Computed values

Within revPBE, tetragonal CsO2 (under 2 GPa pressure) is found to have a product of resistivity and electron mean free path in the ab plane of 24.13 10⁻¹⁶ Ω m² and a ρ × λ parallel to the c axis of 8.264 10⁻¹⁶ Ω m².
Within PET-OMat-S (machine-learned potential), ordered Cd0.5Hg0.5S (Pmm2) ((100)-plane biaxial strain: -1%) is found to have an atomic volume of 26.3 A^3/atom.
Within DFT (PBEsol), Pt5Pd2NiSi8 (Pm) (uniaxial strain ε = +1.2% along [010]) is found to have a calculated band gap of 0.00 eV.
Within PBE+D3, ordered In0.5Ga0.5Sb (P3m1) (remark: doubtful: it includes the strain energy of another functional's geometry) is found to have a formation energy of -0.11 eV atom⁻¹.
Within r2SCAN meta-GGA, TaNbC2 (Cm) (remark: doubtful: it includes the strain energy of another functional's geometry) is found to have a formation energy of -0.72 eV atom⁻¹.
Within MACE-MPA-0 (machine-learned potential), CrMoO6 (P4/mmm) is found to have a VRH shear modulus G of 83.74 GPa, a modulus of elasticity (Hill average) of 209.7 GPa, an elastic tensor component C11 of 389.8 GPa, an elastic tensor component C12 of 41.52 GPa, an elastic tensor component C13 of 23.80 GPa and an elastic tensor component C33 of 318.0 GPa.
Within DFT (PBEsol), Ba2MgCl4I2 (I4/mmm) (at 1 GPa) is found to have a CBM effective mass of 0.61 m0.
Within DFT-LDA, WNi (P4/mmm) (remark: without LO-TO splitting) is found to have a highest phonon wavenumber at q = 0 (without LO–TO splitting) of 230 cm^-1.